Within HSE06 ΔSCF on r2SCAN+rVV10 geometries, a surface Hf atom (bonded to 3 O and 4 F, and to F of the adsorbate; 2.2 Å below the adsorbate-free surface's top heavy atom) beside intact adsorbed SiF4 on F-terminated m-HfO2(-111) (18.3 F nm⁻²) (coverage = 0.76/nm2) (remark: its lab check passed, but had no case like this; the surface is metastable, as it has a lower form; less sure for a transition metal in a compound) is found to have a core-level Hf 4f7/2 binding-energy shift (relative to the substrate's own line) of 1.15 eV.